First-principles data

Q: What does PET-OMAD-S (machine-learned potential) give for Hg<sub>3</sub>S<sub>2</sub>Se in P3m1?
A: The wavenumber of the lowest-lying optical phonon at the Brillouin zone centre (negative if imaginary) is 18.90 1/cm.

Q: What does PET-OMAD-S (machine-learned potential) give for CuIn<sub>2</sub>Sn<sub>2</sub> in I4/mmm?
A: The arithmetic mean of the Voigt and Reuss shear moduli is 5.60 GPa, the VRH-averaged elastic modulus E is 16.22 GPa, the elastic stiffness c11 is 74.37 GPa, the elastic stiffness c12 is 41.97 GPa, the elastic stiffness c13 is 46.17 GPa and the elastic stiffness c33 is 54.45 GPa.

Q: What does revTPSS give for TiRuCN in R3m?
A: The enthalpy of formation is -0.44 eV atom⁻¹.

Q: What does DFT-PBEsol give for CaScGa<sub>8</sub> in C2/m?
A: The minimum first-shell distance around Ca is 3.122 Å and the largest Ca–ligand distance in the first coordination shell is 3.961 Å.

Task: estimate the DFT-PBE result for Nb<sub>4</sub>CrGe in P4/mcc.
Answer: enthalpy of formation -0.06 eV atom⁻¹

Task: estimate the DFT-PBEsol result for rutile ruthenium(IV) oxide (+2.4% biaxial strain in the (001) plane).
Answer: (001) out-of-plane strain -1.901 %

Task: estimate the DFT-PBEsol result for rock-salt lutetium monotelluride in Fm-3m (remark: without LO-TO splitting).
Answer: ω<sub>max</sub>(Γ) 152 1/cm

Task: estimate the DFT-PBE result for 4H-Cu in P63/mmc.
Answer: average DOS within approximately ±0.2 eV of the Fermi level 0.313 states/eV per atom and Fermi velocity averaged over the Fermi surface 10.21 10⁵ m/s

Task: estimate the DFT-PBE result for rock-salt titanium nitride in Fm-3m.
Answer: enthalpy of formation -1.70 eV atom⁻¹
Experiment gives it a formation enthalpy of -338.1 kJ/mol (cubic, 298 K).

Task: estimate the DFT (r2SCAN) result for BaSrTi<sub>2</sub>O<sub>6</sub> (BST50) in Fm-3m.
Answer: K<sub>0</sub> 185 GPa

Q: What does DFT-PBE give for B2 CoGa in Pm-3m?
A: The average DOS within approximately ±0.2 eV of the Fermi level is 0.625 states/eV per atom, the Fermi velocity averaged over the Fermi surface is 2.517 10⁵ m/s, the unscreened plasma energy averaged over polarisation directions is 4.092 eV and the orientationally averaged ρλ figure of merit is 14.28 10⁻¹⁶ Ω m².

Q: What does DFT (LDA) give for MnNiP in P-62m (+3% biaxial strain in the (0001) plane)?
A: The cell length a is 5.895 Å, the c-axis lattice parameter is 3.260 Å, the ρ is 7.343 g/cm³, the nearest-neighbor distance averaged over all atoms is 2.255 Å, the minimum first-shell distance around Mn is 2.338 Å and the largest Mn–ligand distance in the first coordination shell is 2.626 Å.

Task: estimate the PBE+D3(BJ) result for In<sub>3</sub>GaTeSe<sub>3</sub> in Cm.
Answer: minimum first-shell distance around Ga 2.533 Å and largest Ga–ligand distance in the first coordination shell 2.665 Å

Task: estimate the DFT-PBEsol result for CdZn<sub>3</sub>S<sub>3</sub>Se in P3m1.
Answer: wavenumber of the lowest-lying optical phonon at the Brillouin zone centre (negative if imaginary) 35.39 1/cm, mean high-frequency relative permittivity 6.459 and n<sub>avg</sub> (long-wavelength limit, mean over directions) 2.542

Task: estimate the DFT (LDA) result for ordered Mg<sub>0.5</sub>Zn<sub>0.5</sub>Se in R3m (+1.5% uniaxial strain along [11-20]).
Answer: calculated band gap 1.39 eV

Task: estimate the DFT-PBEsol result for SrSnTi2O6 in P4/mmm.
Answer: cell length a 3.901 Å, c-axis lattice parameter 7.808 Å, ρ 5.563 g/cm³, nearest-neighbor distance averaged over all atoms 2.110 Å, minimum first-shell distance around Sr 2.743 Å and largest Sr–ligand distance in the first coordination shell 2.758 Å

Task: estimate the HSE06@PBE result for an isolated sheet of GeSb<sub>2</sub>Se<sub>2</sub>Te<sub>2</sub> (+3.6% biaxial strain in its plane) (remark: doubtful: the step to a band edge, which was taken from another method's bands, may not hold here).
Answer: calculated E<sub>g</sub>^dir 0.878 eV

Q: What does PET-OMat-S (machine-learned potential) give for Pr<sub>2</sub>CoTiO<sub>6</sub> in Fm-3m (remark: without LO-TO splitting)?
A: The ω<sub>max</sub>(Γ) is 869 1/cm.

Task: estimate the DFT-PBEsol result for B2 ruthenium aluminide in Pm-3m.
Answer: K<sub>0</sub> 221 GPa
Experimentally, it has a bulk modulus of 208 GPa.

Task: estimate the SevenNet-l3i5 (machine-learned potential) result for Li2BiAsF12 in P-1 (-1% uniaxial strain along [001]).
Answer: volume 13.8 Å³/atom

Task: estimate the DFT-PBEsol result for CrGa<sub>4</sub> in Immm (remark: not the ground state).
Answer: volume 16.8 Å³/atom

Q: What does SevenNet-l3i5+D3(BJ) (machine-learned potential) give for PbSrHf<sub>2</sub>O<sub>6</sub> in Fm-3m?
A: The Debye temperature derived from elastic moduli is 443.6 K.

Q: What does PBE+D3(BJ) give for α-lithium oxide (-1% biaxial strain in the (111) plane)?
A: The wavenumber of the lowest-lying optical phonon at the Brillouin zone centre (negative if imaginary) is 478.6 1/cm.

Q: What does DFT-PBEsol give for Zn4S3Se in P3m1 (at 3 GPa)?
A: The volume is 19.3 Å³/atom.

Q: What does DFT (LDA) give for In2GaAlN4 in Pm?
A: The average electron effective mass is 0.10 m_e.

Q: What does PBE+SOC give for NbTaW<sub>2</sub>Mo<sub>4</sub> in R-3m?
A: The average DOS within approximately ±0.2 eV of the Fermi level is 0.468 states/eV per atom.

Q: What does revTPSS give for a sheet of HfTiS2Se2?
A: The IP is 5.68 eV.

Q: What does B3LYP give for SnOS in P2<sub>1</sub>3 (+3% uniaxial strain along [110])?
A: The calculated band gap is 1.03 eV.

Task: estimate the PET-OMat-S (machine-learned potential) result for K<sub>2</sub>SbNbO<sub>6</sub> in P4/mmm.
Answer: K<sub>0</sub> 153 GPa

Task: estimate the DFT (LDA) result for Al<sub>3</sub>P<sub>2</sub>As in P3m1.
Answer: elastic stiffness c33 163.7 GPa, elastic stiffness c44 39.70 GPa and hole effective mass (harmonic mean over directions) 0.309 m_e

Q: What does DFT-PBE give for PbSnSe2 in R-3m (+1.2% uniaxial strain along [11-20])?
A: The total energy per atom referenced to zero strain is 0.663 meV/atom and the tension-positive uniaxial stress is 0.668 GPa.

Q: What does DFT (r2SCAN) give for an isolated sheet of HfSnSe<sub>2</sub>Te<sub>2</sub> (+4% uniaxial strain in its plane, at right angles to a shortest lattice vector)?
A: The average DOS within approximately ±0.2 eV of the Fermi level is 0.175 states/eV per atom.